Simulation summary

According to DFT (PBE), AgBiV4O12 (space group P-1) (-1.5% axial strain in the [010] direction) has a total energy per atom referenced to zero strain of 1.224 meV atom⁻¹ and an applied uniaxial stress (σ > 0 for tension) of -1.527 GPa.
At the SevenNet-l3i5 (machine-learned potential) level, TaMo2N3 (space group P-3m1) shows a lowest Γ-point phonon frequency excluding acoustic modes (imaginary reported as negative) of -123.7 cm-1.